Simulation summary

Formula; Symmetry; Case; Functional; Remark; Defect formation energy [eV]
tetragonal Hg1 Na2 Se2; I4/mmm; neutral Hg-site vacancy (V_Hg), 25-atom supercell, referenced to the pure elements; DFT-HSE06; doubtful: it includes the strain energy of another functional's geometry; 3.07
orthorhombic Au3 Y4 Zn1; Pmm2; neutral Y-site vacancy (V_Y) (next to 3 Au and 4 Zn), 32-atom supercell, referenced to the pure elements; DFT-r2SCAN; -; 2.76